monoclinic hafnium(IV) oxide, niobium–hydrogen complex (Nb_Hf–Hᵢ), lowest-energy structure taken separately for each charge; DFT-HSE06 (remark: not checked against measurements); relaxation volume (charge +1, Fermi level at the valence band top) -1.0 Å³; relaxation volume (charge +1, Fermi level at the conduction band bottom) -0.9 Å³